Crystal; Space group; Functional; Surface formation energy [J m-2]
Bi2B3Br3(112) surface; P1, no. 1; r2SCAN+rVV10; 0.15
ordered YGe0.5Si0.5(10-2) surface; P21/m, no. 11; r²SCAN; 1.28
AcCu3(101) surface; Pnma, no. 62; r2SCAN+rVV10; 1.13
RbTaWO6(011) surface; Pnma, no. 62; r²SCAN; 0.44